DFT results

PBEsol run on La2PtGe (space group Amm2) finished: phonon-limited resistivity at 300 K = 63.3 μΩ cm
r2SCAN run on CsCl-type AlIr finished: phonon-limited resistivity at 300 K = 3.3 μΩ cm